BH2OH adsorbed on the Mo (111) facet
functional: RPBE//rev-vdW-DF2
remark: the same calculation in rev-vdW-DF2 missed its lab check
adsorption energy (negative if bound): -1.16 eV
formation energy (against BH3(g), H2O(g) and H2(g)): -2.46 eV

amorphous InGaZnO4 (cooled at 270 K/ps), O atom (bonded to 3 In; 2.92 Å from the defect) at an O vacancy (charge +2; the missing O was bonded to 3 In; nearest metals In at 2.3 Å, In at 2.5 Å, In at 2.7 Å, In at 3.2 Å and Ga at 3.5 Å)
functional: r2SCAN meta-GGA
remark: not checked against measurements; a learned potential made the glass; without the cell's charged background, about 0.2 eV higher per unit of positive charge; with the core hole its sign may differ
initial-state O 1s binding-energy shift (relative to its element's mean in the defect-free film): -0.26 eV
initial-state O 1s binding-energy shift (relative to the same atom without the defect): -0.06 eV